DFT results

* Nb2BaO6 (space group P-3, #147): DFT-r2SCAN density 4.94 g/cm3, energy relative to the most stable decomposition products 11 meV/atom, cohesive energy per atom 6.66 eV atom⁻¹; vs observed: Nb2BaO6 (orthorhombic): density = 5.44 g/cm³ (298 K)
* CrCoO4 (space group Cmcm, #63): r2SCAN+U density 4.07 g/cm3, energy relative to the most stable decomposition products -36 meV/atom; vs observed: CrCoO4 (phase not stated): density = 4 g/cm³ (298 K)
* AlAgP2S6 (space group P21, #4): r2SCAN+rVV10 density 3.18 g/cm3, energy relative to the most stable decomposition products -13 meV/atom, cohesive energy per atom 3.78 eV atom⁻¹
* AcF3 (space group P63/mmc, #194): DFT-r2SCAN density 7.78 g/cm3, energy relative to the most stable decomposition products 12 meV/atom, cohesive energy per atom 6.11 eV atom⁻¹; vs observed: AcF3 (P-3c1): density = 7.88 g/cm³ (printed as specific gravity)
* BeHgS2 (space group I-42d, #122): DFT-r2SCAN density 5.92 g/cm3, energy relative to the most stable decomposition products 45 meV/atom, cohesive energy per atom 3.23 eV atom⁻¹
* Ga13Co3Rb2 (space group Pmma, #51): DFT-r2SCAN density 6.14 g/cm3, energy relative to the most stable decomposition products 49 meV/atom, cohesive energy per atom 3.08 eV atom⁻¹, DOS at EF 0.28 per eV per atom
* Fe4PaP12 (space group Im-3, #204): DFT-r2SCAN density 5.88 g/cm3, energy relative to the most stable decomposition products -17 meV/atom, cohesive energy per atom 4.42 eV atom⁻¹
* VHfMnO8 (space group P-1, #2): r2SCAN+rVV10 density 3.91 g/cm3, cohesive energy per atom 5.72 eV atom⁻¹
* Al13LiNa2Te20 (space group P1, #1): DFT-r2SCAN density 4.20 g/cm3, energy relative to the most stable decomposition products 31 meV/atom, cohesive energy per atom 3.29 eV atom⁻¹
* CdZrO3 (space group Pnma): DFT-r2SCAN density 6.61 g/cm3, energy relative to the most stable decomposition products 39 meV/atom, cohesive energy per atom 5.77 eV atom⁻¹
* Ni9O14 (space group C2, #5): r2SCAN+U density 5.34 g/cm3, energy relative to the most stable decomposition products 87 meV/atom
* LiZr30Ge8N10Te4 (space group P2/m): DFT-r2SCAN density 6.75 g/cm3, energy relative to the most stable decomposition products 24 meV/atom, cohesive energy per atom 6.19 eV atom⁻¹, DOS at EF 0.38 per eV per atom
* Sc2CaO4 (space group Pnma, #62): r2SCAN+rVV10 density 3.96 g/cm3, energy relative to the most stable decomposition products -24 meV/atom, cohesive energy per atom 6.91 eV atom⁻¹; vs observed: density = 3.89 g/cm³
* Pt3Pa (space group Pm-3m, #221): DFT-r2SCAN density 18.74 g/cm3, energy relative to the most stable decomposition products 175 meV/atom, cohesive energy per atom 6.73 eV atom⁻¹, DOS at EF 1.45 per eV per atom
* MgCl2 (space group I-42d): r2SCAN+rVV10 density 1.98 g/cm3, cohesive energy per atom 3.58 eV atom⁻¹; vs observed: MgCl2 (R-3m): density = 2.4 g/cm³, cohesive energy = 247.4 kcal/mol (298 K)
* Co7Sc4Ge6 (space group Im-3m, #229): DFT-r2SCAN density 7.18 g/cm3, energy relative to the most stable decomposition products -27 meV/atom, cohesive energy per atom 4.80 eV atom⁻¹, DOS at EF 0.30 per eV per atom
* GaNi2NaO6 (space group Pmm2, #25): r2SCAN+U+rVV10 density 4.45 g/cm3, energy relative to the most stable decomposition products 81 meV/atom
* NbKTe2 (space group P63/mmc, #194): r2SCAN+rVV10 density 5.77 g/cm3, cohesive energy per atom 3.97 eV atom⁻¹
* NaZn2Ta2F15 (space group R-3c): DFT-r2SCAN density 4.58 g/cm3, energy relative to the most stable decomposition products 33 meV/atom, cohesive energy per atom 4.84 eV atom⁻¹
* LaYSe3 (space group Pnma): r2SCAN+rVV10 density 5.57 g/cm3, energy relative to the most stable decomposition products 8 meV/atom, cohesive energy per atom 5.61 eV atom⁻¹
* Hf6Na2N7 (space group R-3m, #166): r2SCAN+rVV10 density 10.23 g/cm3, energy relative to the most stable decomposition products 126 meV/atom, cohesive energy per atom 6.70 eV atom⁻¹, DOS at EF 0.17 per eV per atom
* Rh4Rb2SiAs3 (space group Amm2, #38): DFT-r2SCAN density 6.11 g/cm3, energy relative to the most stable decomposition products 25 meV/atom, cohesive energy per atom 4.35 eV atom⁻¹, DOS at EF 0.17 per eV per atom
* Zn3Si7P6 (space group I-43m, #217): DFT-r2SCAN density 2.93 g/cm3, energy relative to the most stable decomposition products 561 meV/atom, cohesive energy per atom 3.33 eV atom⁻¹, DOS at EF 0.48 per eV per atom
* Ni4GeAs (space group Pmn21, #31): DFT-r2SCAN density 8.73 g/cm3, energy relative to the most stable decomposition products 56 meV/atom, cohesive energy per atom 4.44 eV atom⁻¹, DOS at EF 0.55 per eV per atom
* BaSrTiO4 (space group P4/nmm): DFT-r2SCAN density 5.53 g/cm3, energy relative to the most stable decomposition products 12 meV/atom, cohesive energy per atom 6.14 eV atom⁻¹
* Co-talc (Co3Si4O12H2) (space group P-1, #2): r2SCAN+U+rVV10 density 3.56 g/cm3, energy relative to the most stable decomposition products -23 meV/atom
* NbTa2C3 (space group I4/mmm, #139): DFT-r2SCAN density 12.17 g/cm3, energy relative to the most stable decomposition products 9 meV/atom, cohesive energy per atom 8.21 eV atom⁻¹, DOS at EF 0.27 per eV per atom
* Ti3Co2Au2 (space group I4/mmm), no spin: DFT-r2SCAN density 10.62 g/cm3, cohesive energy per atom 4.59 eV atom⁻¹, DOS at EF 1.094 per eV per atom
* Sn5In2Ni2Nd3 (space group Cmmm, #65): DFT-r2SCAN density 7.96 g/cm3, energy relative to the most stable decomposition products 12 meV/atom, DOS at EF 0.45 per eV per atom
* MoBaO4 (space group Ia-3d, #230): r2SCAN+U+rVV10 density 4.35 g/cm3, energy relative to the most stable decomposition products 125 meV/atom; vs observed: MoBaO4 (I41/a): density = 4.975 g/cm³ (298 K)
* K2Zn2O3 (space group P21/c): DFT-r2SCAN density 4.12 g/cm3, energy relative to the most stable decomposition products 1 meV/atom, cohesive energy per atom 3.43 eV atom⁻¹
* WSc2O6 (space group P21/c, #14): DFT-r2SCAN density 6.06 g/cm3, energy relative to the most stable decomposition products 43 meV/atom, cohesive energy per atom 6.84 eV atom⁻¹